[DFT-HSE06] 3R-copper aluminum dioxide: computed lowest direct bandgap = 3.974 eV
[DFT-PBEsol] SnGe5N8 (space group #166), at 4 GPa: computed lowest direct bandgap = 1.758 eV
[PET-OMat-S (machine-learned potential)] β-HgS (space group F-43m): Voigt–Reuss–Hill shear modulus = 17.30 GPa, Hill-averaged Young's modulus = 46.21 GPa, second-order elastic constant C11 = 59.50 GPa, second-order elastic constant C12 = 40.67 GPa, second-order elastic constant C44 = 25.96 GPa, ν_H = 0.336 [observed: C11 = 81.3 GPa (cubic), C12 = 62.2 GPa (cubic), C44 = 26.4 GPa (cubic)]
[DFT-r2SCAN] Sc2InN3 (space group I4/mmm), +1.5% uniaxial strain along [110]: lattice constant a = 3.241 Å, c = 13.70 Å, density = 5.697 g/cm³, nearest-neighbor distance averaged over all atoms = 2.230 Å, minimum first-shell distance around Sc = 2.209 Å, largest Sc–ligand distance in the first coordination shell = 2.313 Å
[r2SCAN+D4] LiMg2Ag (space group #225): mean atomic volume = 18.0 Å^3/atom
[PBE+D3] SbGaP2 (space group P3m1): density of electronic states g(E) within roughly 0.2 eV on either side of the Fermi level = 0.373 states/eV per atom
[CHGNet 0.3.0 (machine-learned potential)] alpha-diplatinum silicide, uniaxial [100] strain of +3.6%, laterally clamped (remark: without LO-TO splitting): highest-frequency Γ mode without LO–TO splitting = 208 cm-1
[PET-OMAD-S (machine-learned potential)] ZrWO5 (space group I4mm): mean atomic volume = 19.5 Å^3/atom
[PET-OMAD-S+D3(BJ) (machine-learned potential)] GaAlN2 (space group #156): mean atomic volume = 10.7 Å^3/atom
[DFT-r2SCAN] CsCoAlF6 (space group #74): maximum atom-resolved spin moment = 2.780 Bohr magnetons
[DFT-PBE] NaP2BiSe6 (space group #4), (001) plane strained biaxially by +0.5%: lattice constant a = 7.083 Å, b lattice parameter = 7.641 Å, c = 9.986 Å, density = 4.722 g/cm³, nearest-neighbor distance averaged over all atoms = 2.361 Å, minimum first-shell distance around Bi = 2.877 Å
[DFT-PBEsol] SrCuOTe (space group Cmcm): lattice constant a = 3.872 Å, b lattice parameter = 19.05 Å, c = 4.833 Å, density = 5.491 g/cm³, nearest-neighbor distance averaged over all atoms = 2.126 Å
[DFT-PBEsol] Na5H7Se4O18 (space group P-1), +1.2% biaxial strain in the (010) plane: strain energy = 0.313 meV per atom, half-trace of the in-plane stress tensor (compression negative) = 0.655 GPa
[rigid-ion Morse (force field)] Sn2GeSiO8 (space group Cmm2), +2% biaxial strain in the (001) plane, other dimensions held: strain energy = 13.22 meV per atom, half-trace of the in-plane stress tensor (compression negative) = 9.589 GPa
[DFT-PBEsol] ytterbium dititanate (space group #227), (001) plane strained biaxially by +4.5% (remark: 4f levels left out): strain energy = 52.70 meV per atom, half-trace of the in-plane stress tensor (compression negative) = 16.12 GPa
[GFN1-xTB (tight binding)] GeSi5N8 (space group #82), (001) plane strained biaxially by -0.8%: electron effective mass m* = 0.92 m_e